First-principles data

| formula | space group | system | method | remark | result |
|---|---|---|---|---|---|
| the aqueous conversion of [Sn(H2PO4)2(OH)2(H2O)2] (octahedral, singlet, ligand bound by 2 phosphoryl O, protonated at phosphoryl O ×4) to [Sn(H2PO4)(H3PO4)(OH)3(H2O)] (octahedral, singlet, ligand bound by 2 phosphoryl O, protonated at phosphoryl O ×5) | - | balanced by liquid water; ligand, in any protonation state: phosphate | r²SCAN-D4/SMD//B3LYP-D4 with no outer waters | not checked against measurements | standard ΔG at 25 °C 2.6 kJ mol⁻¹ |
| silicon-rich hydrogenated amorphous silicon nitride (SiN:H) with 13% H (modelled as Si52N56H16) | - | reaction Si-Si + H2 → Si-H + H-Si of one molecule with one Si-Si bond, at one 2.37 Å bond picked as typical, with the attacked Si bonded to 2 N and 2 Si, and the leaving Si to 1 H, 2 N and 1 Si at angles of 100°, 114° and 119° to the bond | r²SCAN+rVV10 | the glass is a bond-switching model | computed band gap at Γ of the host cell before the molecule is added 2.65 eV; computed supercell band gap at Γ with the unreacted molecule nearby 2.65 eV; computed Γ–Γ gap of the periodic cell in the product configuration 2.93 eV |
| monoclinic HfO2 | P21/c | La on Hf's site next to W on Hf's site, charge 0, spin 1/2, about C1 symmetry, nucleus: La with 7 O at 2.25 to 2.44 Å, part of the defect, 3.36 Å from the atom with the most spin | r²SCAN on HSE06 geometries | - | Voronoi spin population of the atom 0.001 electrons |
| the aqueous equilibrium [Au(C3H3O4)(H2O)] ⇌ [Au(C3H3O4)(OH)]⁻ + H⁺ | - | ligand, in any protonation state: malonate | r²SCAN-D4/SMD//B3LYP-D4 with no outer waters and a literature proton hydration energy | the same calculation in ωB97M-V/SMD missed its lab check; the method's mean absolute error on like measurements is 4.0 log units | acid dissociation exponent at 25 °C 3.2 |
| Si-H bond of Si(OH)3-H broken by aqueous HF2⁻ in the presence of NH4⁺ | - | 1 M pre-complexed etchant, +3 explicit H2O, associative route | ωB97M-V/SMD//B3LYP-D4 | this method missed its lab check | gas-phase electronic contribution to ΔG‡ at 25 °C -21.3 kJ mol⁻¹; solvation contribution to the Gibbs free energy of activation (implicit solvent, 25 °C) 22.9 kJ mol⁻¹; vibrational zero-point term in the activation Gibbs energy at T = 25 °C 5.8 kJ mol⁻¹; thermal enthalpy component of the free energy barrier at 25 °C -2.9 kJ mol⁻¹; entropy correction (-TΔS) to the Gibbs activation energy at 25 °C 56.5 kJ mol⁻¹ |
| α-cristobalite SiO2(101) slab bearing 4.9 single silanols (≡Si-OH) per square nanometer of surface | - | band of the symmetric Si-C stretch of CH3 bonded to Si (mixed with the symmetric Si-O stretch of O bonded to two Si; one mode per cell) at the reacting site before the step O-SiMe3* + AlCl3 → O-AlCl2* + SiMe3Cl (earlier: SiMe3(NMe2) binds at O-H and loses NMe2 as HNMe2), cell area 1.6 nm² | rev-vdW-DF2 | such values missed their lab check in r2SCAN+rVV10; less sure, as it couples to atoms that were held | ω_harm 579 cm^-1 |
| amorphous In-Ga-O with In:Ga = 2:1 | - | O atom (bonded to 3 In and 1 Ga; to 2 In and 1 Ga without the defect; 2.89 Å from the defect) at an O vacancy (charge 0; the missing O was bonded to 4 In; nearest metals In at 1.7 Å, In at 1.9 Å, In at 2.3 Å, In at 2.4 Å and Ga at 3.5 Å) | r²SCAN | not checked against measurements; a learned potential made the glass; it may ionize in a larger cell; with the core hole its sign may differ | ΔEB(O 1s, initial state) with respect to the pristine-film O average 0.81 eV; initial-state ΔBE(O 1s) vs. the same atom without the defect 0.45 eV |
| hydroxylated (0001) surface of wurtzite ZnO with 5.6 bridging OH groups per nm² | - | O atom (bonded to H and C, and to Zn of the surface; donating an H bond to O) of intact adsorbed HCOOH, at a coverage of 0.92/nm² | PBEsol ΔSCF on r²SCAN+rVV10 geometries | the slab has an unscreened polarization field; the slab's own field lowers the top's lines by roughly 0.2 eV against the substrate's; at best metastable, as a reacted form is lower; a bond of the surface opens | O 1s core ionization energy (relative to the vacuum level of the surface with no adsorbate, calibrated using one experimental peak) 535.86 eV; O 1s CLS relative to the substrate component 2.33 eV |
| bare (010) surface of β-Ga2O3 | - | etch step PF3(g) → F (on 2 Ga) + PF2 (on 1 Ga and 1 O), with the surface's Ga-O parted (PF3 breaking its P-F bond), 1.37 nm² surface cell | rev-vdW-DF2//r²SCAN+rVV10 | not checked against measurements; the path starts from an adduct; the saddle covers only a later part of the step; the surface is metastable, as it has a lower form | reaction barrier measured from the adsorbed initial state 0.16 eV; energy of the transition state with respect to the infinitely separated reactants -0.77 eV |
| gas-phase dissociative ionization e⁻ + Sc(SMe)3 → Sc(SMe)2 + SMe⁺ (rearranged) + 2 e⁻ | - | - | ωB97M-V//ωB97X-D3(BJ) | not checked against measurements | thermochemical threshold Eth(0 K) 11.57 eV |
| ScAl intermetallic | Pm-3m, no. 221 | manganese dopant on an aluminum site (Mn(Al)) | PBEsol on r²SCAN geometries | - | Mn magnetic moment 0 μ_B |
| BN (boron nitride) | F-43m, no. 216 | cobalt dopant on a boron site (Co(B)), charge 0, spin 1, about Cs symmetry, nucleus: Co with 4 N at 1.77 to 1.79 Å, part of the defect and with the most spin | PBEsol on HSE06 geometries | - | Voronoi spin population of the atom 1.363 electrons |
| β-silicon nitride | - | osmium dopant on a silicon site (Os(Si)), charge -1, spin 1/2, about Cs symmetry, nucleus: N with 3 Si at 1.72 to 1.75 Å, 4.55 Å from the atom with the most spin, mean of 2 alike | HSE06 | - | ¹⁴N principal hyperfine coupling constant (smallest in magnitude) 3.48 MHz; nitrogen-14 hyperfine interaction tensor eigenvalue with the middle absolute value 3.50 MHz; principal ¹⁴N hyperfine coupling constant of largest magnitude 4.90 MHz; core polarisation term of the ¹⁴N isotropic HFCC -0.34 MHz |
| gaseous SbMe2(NHtBu) | - | name: (tert-butylamido)dimethylantimony | ωB97X-D3(BJ) | - | E_ZPE 5.761 eV |
| AlN (aluminum nitride) | - | titanium dopant on an aluminum site (Ti(Al)), charge 0, spin 1/2, about Cs symmetry, nucleus: Al with 4 N at 1.86 to 1.90 Å, 3.17 Å from the atom with the most spin, mean of 2 alike | r²SCAN on HSE06 geometries | - | aluminum-27 nuclear quadrupole coupling eQV_zz/h 1.99 MHz; Voronoi spin population of the atom 0.006 electrons |
| the reaction NiCp(NO)* → Ni(Cp)* + NO* on Si-terminated NiSi2(111) precovered with 5.2 CH3 per nm² | - | 1.15 nm² cell | optB88-vdW//rev-vdW-DF2 | the same calculation in rev-vdW-DF2 missed its lab check on clean surfaces' barriers; it binds differently on the clean surface | change in apparent activation energy relative to the clean surface, both measured from the gas phase 0.55 eV |
| Si30C10O55H30 supercell representing OSG (SiCOH) with 1 terminal methyl per 3 Si | - | reaction Si-CH3 + H2S → Si-SH + CH4 of one molecule with one Si-CH3 bond, prior to cleavage of a single 1.84 Å Si–C bond chosen for a low-lying transition state, molecule next to it, target Si bearing 3 O and 1 C, departing C bearing 3 H and 1 Si at 109°, 111° and 112° to that bond | r²SCAN+rVV10 | the glass is a bond-switching model | Si···C separation of the attacked centre and the leaving atom 1.84 Å; distance between the attacked Si and the S of the molecule 4.34 Å; distance between the attacking molecule's sulfur and the transferring hydrogen 1.34 Å; internuclear distance r from the migrating H to the leaving-group C 3.89 Å |
| TS1 in water for F⁻ breaking the Si-N bond of the silicon nitride model cluster Si(NH2)3-NH2 | - | 6 further explicit waters, etchant at 1 mol/L, associative path; at this point: Si-F forms | ωB97M-V/SMD//B3LYP-D4 | - | Wiberg index of the scissile Si–N bond to the leaving group 0.70; intrinsic atomic orbital (IAO) charge on the Si center 1.73 e; partial charge on the leaving nitrogen from intrinsic atomic orbital analysis -1.01 e; WBI of the forming Si–F bond 0.18 |
| zircon (ZrSiO4) | - | lanthanum–hydrogen complex (La(Zr)–H(i)), charge +1, spin 1/2, about C1 symmetry, nucleus: O with 1 Si at 1.67 Å and 2 Zr at 2.24 to 2.29 Å, 2.4 Å from the atom with the most spin | r²SCAN on HSE06 geometries | this charge is never the stable one; in a test radical the isotropic part was over 25% off the all-electron value | ¹⁷O A_iso -52.2 MHz; electron–nuclear dipolar coupling constant T for ¹⁷O (A∥ = A_iso + 2T) -50.5 MHz |
| ordered In0.5Ga0.5As | - | primary knock-on gallium atom, CuAu-ordered zinc blende, PKA bonded to 4 As, 144-atom supercell, 0 K, recoil ≈3° off [100], 51° from the nearest bond direction, impact parameter 1.9 Å to the As atom 4.5 Å ahead | r²SCAN molecular dynamics | - | maximum displacement of the primary knock-on atom after a recoil of 17.2 eV 5.90 Å |
| SrZrO3 perovskite (2 Na_Sr + 1 O vacancy per 8 f.u.) | - | lowest-energy configuration found, zero stress, space group Pm, pseudocubic axes with a ≤ b ≤ c | LDA | not checked against measurements; the cell is polar, so this may be a frozen ferroelectric's response; includes local shifts around the defects | polarization P from ionic displacements and formal charges 7.4 μC cm⁻² |
| amorphous In-Zn oxide (In:Zn = 1:3) | - | Zn atom (bonded to 4 O; 3.48 Å from the defect) at an O vacancy with one H 4.1 Å away (charge -1; as H on metal; the missing O was bonded to 1 In and 3 Zn; the metals nearest to the vacant site are In at 1.4 Å, Zn at 1.8 Å, Zn at 2.1 Å, Zn at 2.7 Å and Zn at 3.3 Å) | LAK on r²SCAN geometries | such values missed their lab check; a learned potential made the glass; it may ionize in a larger cell; metals trap two of the electrons, and in HSE06 such forms are almost never as stable as charge +1; the sign means little, as η is near 1 | ⁶⁷Zn quadrupole coupling constant (C_Q) -28.0 MHz |
| the reaction TiI4(g) + 3/2 Si3H8(g) → TiSi2(s) + SiI4(g) + 3 H2(g) + 3/2 SiH4(g) | - | - | ωB97M(2) with measured sublimation enthalpies and rev-vdW-DF2's formation energy of the solid | the same calculation in ωB97M-V missed its lab check | ΔrH(298 K) -1.00 eV |
| CHCCCHCO* fragmentation step giving CHCCCH* + CO* on an Ir(100) slab | - | - | rev-vdW-DF2 | not checked against measurements | ΔE_rxn (species adsorbed separately) -1.22 eV |
| reaction Ru(C2H5)Cp(CO)2* → Ru(C2H4)Cp(CO)2* + H* on Ru(10-15) precovered with 8.9 O per nm² | - | surface cell area 1.69 nm² | harmonic transition-state theory on RPBE//rev-vdW-DF2 | the layer rearranges into a higher form than its reference, and a lower one may exist; the layer has a lower arrangement that the search missed; the search may have missed a lower arrangement of the layer; may be too fast, as any rise to the separated fragments isn't counted; further bonds break past the saddle | lg(k_fwd/s⁻¹) at 200 °C -7.3; lg(k_fwd/s⁻¹) at 300 °C -3.8; lg(k_fwd/s⁻¹) at 400 °C -1.4 |
| hydroxylated α-Al2O3(0001) surface with 15.3 bridging OH groups per nm² | - | band of the antisymmetric C-H stretch of CH2 bonded to C and Zn (mixed with the antisymmetric C-H stretch of CH3 bonded to C; one mode per cell) at the reacting site after the step O-SiMe3* + ZnEt2 → O-ZnEt* + SiMe3Et (earlier: SiMe3(NMe2) binds at O-H and loses NMe2 as HNMe2), cell area 1.4 nm² | PBEsol | not checked against measurements; another conformer than in r2SCAN+rVV10; the product may have lower forms | per-cell infrared absorption intensity for light polarized normal to the surface 0.6 km/mol |
| Si(001)-(2×1) with its outermost layer of Ge, otherwise bare | - | band of the symmetric Si-H stretch of SiH2 bonded to two Ge (one mode per cell) at the reacting site before the step SiH2* → SiH* + H* (bridging neighbouring atoms of two dimers in one row (Ge and Ge)), cell area 2.4 nm² | rev-vdW-DF2 | not checked against measurements | per-cell infrared absorption intensity for light polarized normal to the surface 27 km/mol |
| gaseous SeF5 | - | name: selenium pentafluoride | binary-encounter-Bethe (BEB) theory on Hartree-Fock orbitals with an ωB97M-V threshold | this method missed its lab check | total electron ionization (EI) cross-section maximum 7.20 Å² |
| 3C-silicon carbide | F-43m, no. 216 | gallium dopant on a silicon site (Ga(Si)), 3C polytype, charge 0, spin 1/2, about C3v symmetry, nucleus: Si with 4 C at 1.86 to 1.90 Å, 1.86 Å from the atom with the most spin, mean of 3 alike | r²SCAN on HSE06 geometries | - | Voronoi spin population of the atom 0.002 electrons |
| rutile tin dioxide | - | fluorine–zinc complex (F(O)–Zn(Sn)), charge-state-specific ground-state geometry | DD-r²SCAN | not checked against measurements | defect relaxation volume for q = 0 2.1 Å^3 |
| 4-layer GaS stack with AbbA BaaB AbbA BaaB stacking | - | sites labeled bottom to top, uppercase for anions and lowercase for cations | optB86b-vdW | not checked against measurements | unit-cell parameter frozen at the single-layer value 3.592 Å; change in electrostatic potential from the bottom vacuum to the top vacuum 0.0 mV; out-of-plane 2D polarisation (positive upwards) 0.000 pC/m |
| Ta(110) with a terrace F density of 0.8 per nm² | - | etch step *TaF4 + *F → TaF5(g) (the Ta is an adatom, and takes F from the terrace), 1.23 nm² surface cell | r²SCAN+rVV10 | not checked against measurements; other bonds change too | E_rxn to the isolated products 3.65 eV; reaction energy excluding product desorption 0.39 eV; desorption energy (E_des) of the gas-phase product 3.26 eV; E_des of the product from its lowest-energy adsorbed state found 2.49 eV |